{"compound": "Ag4B3C", "space_group": "P-6m2", "method": "r2SCAN meta-GGA", "remark": "doubtful: the cell and its end members may not have kept one structure", "mixing enthalpy with respect to P63/mmc AgB and P63/mmc AgC [meV/atom]": -42.61}